When WSr2O5 [C2/c] is calculated with DFT-PBEsol, the mean electronic relative permittivity is 4.522 and the long-wavelength refractive index (mean over directions) is 2.127.
When AlInLi2S4 [I-4] is calculated with DFT-PBEsol, the mean electronic relative permittivity is 4.784, the long-wavelength refractive index (mean over directions) is 2.187 and the birefringence (extraordinary less ordinary index) is 0.059.
We ran DFT-PBEsol on AlCsC2S3O3 [P1] and found that its mean electronic relative permittivity is 4.119 and its long-wavelength refractive index (mean over directions) is 2.030.
When sodium trichlorostannate [R3c] is calculated with DFT-PBEsol, the mean electronic relative permittivity is 3.751, the long-wavelength refractive index (mean over directions) is 1.937 and the birefringence (extraordinary less ordinary index) is -0.005.
We ran DFT-PBEsol on Al7PSb6 [I-4m2] (remark: doubtful) and found that its mean electronic relative permittivity is 11.60, its mean lattice thermal conductivity at 300 K is 20.51 W/(m K), its lattice thermal conductivity across the c axis at 300 K is 23.67 W/(m K), its mean lattice thermal conductivity at 300 K with a single isotope of each element is 20.80 W/(m K) and its long-wavelength refractive index (mean over directions) is 3.406.
We ran DFT-r2SCAN on barium calcium tungsten oxide [C2/m] and found that its mean electronic relative permittivity is 4.176 and its long-wavelength refractive index (mean over directions) is 2.043.
We ran EV93 on CdSr2O3 [I4/mmm] and found that its mean electronic relative permittivity is 4.369 and its long-wavelength refractive index (mean over directions) is 2.090.
When BaCdCO3F2 [P63/m] is calculated with DFT (LDA), the mean electronic relative permittivity is 3.076, the long-wavelength refractive index (mean over directions) is 1.754 and the birefringence (extraordinary less ordinary index) is -0.125.
When HfSi2GeO8 [Cmm2] (at 4.5 GPa) is calculated with DFT-PBEsol, the mean electronic relative permittivity is 4.198 and the long-wavelength refractive index (mean over directions) is 2.049.
When ZnMg3Na2K2P4 [Fmm2] is calculated with DFT-r2SCAN, the mean electronic relative permittivity is 6.137 and the long-wavelength refractive index (mean over directions) is 2.477.
We ran r2SCAN+D4 on CdMgSe2 [Pmmn] and found that its mean electronic relative permittivity is 7.469 and its long-wavelength refractive index (mean over directions) is 2.733.
We ran DFT-r2SCAN on CdBeSi2P4 [I-4] and found that its mean electronic relative permittivity is 9.375 and its long-wavelength refractive index (mean over directions) is 3.062.
When Sc3LuO6 [R3] is calculated with r2SCAN+D3(BJ)-ATM, the mean electronic relative permittivity is 4.302, the long-wavelength refractive index (mean over directions) is 2.074 and the birefringence (extraordinary less ordinary index) is -0.070.
When AlNaCs2Br6 [Fm-3m] is calculated with r2SCAN+D3(BJ), the mean electronic relative permittivity is 3.093, the long-wavelength refractive index (mean over directions) is 1.759 and the birefringence (extraordinary less ordinary index) is 0.000.
We ran EV93 on BiCdInCl6 [P312] and found that its mean electronic relative permittivity is 3.516, its long-wavelength refractive index (mean over directions) is 1.875 and its birefringence (extraordinary less ordinary index) is -0.055.
When rutile titania [P42/mnm] is calculated with DFT (LDA), the mean electronic relative permittivity is 8.097, the long-wavelength refractive index (mean over directions) is 2.845 and the birefringence (extraordinary less ordinary index) is 0.262. Measurements on it find an electronic permittivity of 7.33 (rutile, low temperature), a refractive index of 2.9 (rutile, larger of the two principal indices) and a size of the birefringence of 0.287 (rutile, at 589 nm).
We ran DFT-r2SCAN on Ba4SbBr5 [Immm] and found that its mean electronic relative permittivity is 3.865 and its long-wavelength refractive index (mean over directions) is 1.966.
We ran r2SCAN+D4 on AlGa3Zn2O8 [R-3m] (-1.5% biaxial strain in the (0001) plane) and found that its mean electronic relative permittivity is 3.658, its long-wavelength refractive index (mean over directions) is 1.913 and its birefringence (extraordinary less ordinary index) is -0.003.
When Ga2SiTe [I-42d] (+1% uniaxial strain along [001]) is calculated with DFT-PBEsol (remark: doubtful), the mean electronic relative permittivity is 14.61 and the long-wavelength refractive index (mean over directions) is 3.823.
We ran DFT-PBEsol on LiNa2N9 [C2/m] and found that its mean electronic relative permittivity is 2.526 and its long-wavelength refractive index (mean over directions) is 1.589.
We ran DFT-PBEsol on LiIrSe2 [R-3m] (on the lattice of LiIrS2) (remark: doubtful) and found that its mean electronic relative permittivity is 16.13 and its long-wavelength refractive index (mean over directions) is 4.017.
When CsNaPdH2 [I4mm] is calculated with r2SCAN+D3(BJ)-ATM (remark: doubtful), the mean electronic relative permittivity is 6.787 and the long-wavelength refractive index (mean over directions) is 2.605.
We ran DFT-PBEsol on Sc2S2Te [Immm] (remark: doubtful) and found that its mean electronic relative permittivity is 11.25 and its long-wavelength refractive index (mean over directions) is 3.353.
When SnHfO4 [Cmmm] is calculated with DFT-PBEsol, the mean electronic relative permittivity is 4.611 and the long-wavelength refractive index (mean over directions) is 2.147.